Within optB88-vdW//rev-vdW-DF2, HCO* → CH* + O* on Cu(111) (remark: the same calculation in rev-vdW-DF2 missed its lab check) is found to have a forward barrier Ea,fwd, referenced to the adsorbed reactant of 1.54 eV.
the elementary step CH3OH* → CH3O* + H* on the Al-terminated (110) surface of γ-TiAl was studied in harmonic transition-state theory on rev-vdW-DF2 (remark: this method missed its lab check on barriers), where its log10 of the forward rate coefficient in s⁻¹ at 200 °C equals 11.0, its log10 of the forward rate coefficient in s⁻¹ at 300 °C equals 11.3, its log10 of the forward rate coefficient in s⁻¹ at 400 °C equals 11.6, its log10 of the site-normalized backward rate constant in s⁻¹ at unit coverages, 300 °C equals 0.0 and its log10 of the reaction probability per gas-surface collision at 300 °C equals 0.0.